| Compound | Symmetry | Case | Functional | Result |
|---|---|---|---|---|
| Hf3Zr3GeSi2 | P-62m | in the Hf3Ti3GeSi2 lattice | PET-OMat-S (machine-learned potential) | stiffness matrix element C44 94.08 GPa; νH 0.344; polycrystalline P-wave velocity 5.417 km s⁻¹; isotropic aggregate VS 2.643 km s⁻¹; Debye temperature from elastic constants 340.7 K |
| SrIr3Zn2 | P6/mmm | - | SevenNet-0 (machine-learned potential) | stiffness matrix element C44 26.66 GPa; νH 0.386; polycrystalline P-wave velocity 3.968 km s⁻¹; isotropic aggregate VS 1.712 km s⁻¹; Debye temperature from elastic constants 219.4 K |
| HfIr3 | Pm-3m | at 2 GPa | LDA | stiffness matrix element C44 241.7 GPa; νH 0.271; polycrystalline P-wave velocity 5.190 km s⁻¹; isotropic aggregate VS 2.909 km s⁻¹; Debye temperature from elastic constants 393.2 K |
| CaMnZnF6 | P312 | - | MACE-MPA-0 (machine-learned potential) | stiffness matrix element C44 41.34 GPa; νH 0.316; polycrystalline P-wave velocity 5.709 km s⁻¹; isotropic aggregate VS 2.961 km s⁻¹; Debye temperature from elastic constants 406.6 K |
| LaZrPt2Ge2 | P-3m1 | - | MACE-MPA-0 (machine-learned potential) | stiffness matrix element C44 37.76 GPa; νH 0.323; polycrystalline P-wave velocity 3.957 km s⁻¹; isotropic aggregate VS 2.024 km s⁻¹; Debye temperature from elastic constants 246.3 K |
| Hf2VSi2 | P4/mbm | - | PET-OMat-S (machine-learned potential) | stiffness matrix element C44 131.1 GPa; νH 0.213; polycrystalline P-wave velocity 5.557 km s⁻¹; isotropic aggregate VS 3.355 km s⁻¹; Debye temperature from elastic constants 432.7 K |
| In2Ga4PSb5 | P3m1 | - | PET-MAD-S 1.6 (machine-learned potential) | stiffness matrix element C44 21.91 GPa; νH 0.273; empirical Vickers hardness estimate 3.892 GPa; polycrystalline P-wave velocity 3.913 km s⁻¹; isotropic aggregate VS 2.186 km s⁻¹; Debye temperature from elastic constants 234.6 K |
| WCu2Zn | P4/mmm | - | PET-OMat-S (machine-learned potential) | stiffness matrix element C44 109.0 GPa; νH 0.310; polycrystalline P-wave velocity 4.576 km s⁻¹; isotropic aggregate VS 2.402 km s⁻¹; Debye temperature from elastic constants 336.4 K |
| SrIn2O4 | I4/mmm | - | MACE-MPA-0+D3(BJ) (machine-learned potential) | stiffness matrix element C44 28.32 GPa; νH 0.325; polycrystalline P-wave velocity 5.092 km s⁻¹; isotropic aggregate VS 2.592 km s⁻¹; Debye temperature from elastic constants 359.1 K |
| Zr8Zn2GaPd | P422 | - | PET-OMat-S (machine-learned potential) | stiffness matrix element C44 31.53 GPa; νH 0.384; polycrystalline P-wave velocity 4.281 km s⁻¹; isotropic aggregate VS 1.858 km s⁻¹; Debye temperature from elastic constants 229.4 K |
| Ta2Pt | I4/mcm | - | EAM (force field) | stiffness matrix element C44 66.35 GPa; νH 0.361; polycrystalline P-wave velocity 3.980 km s⁻¹; isotropic aggregate VS 1.855 km s⁻¹; Debye temperature from elastic constants 238.2 K |
| Al2GeTe | I-42d | at 4 GPa | PET-OMAD-S (machine-learned potential) | stiffness matrix element C44 35.87 GPa; νH 0.332; polycrystalline P-wave velocity 4.984 km s⁻¹; isotropic aggregate VS 2.502 km s⁻¹; Debye temperature from elastic constants 286.3 K |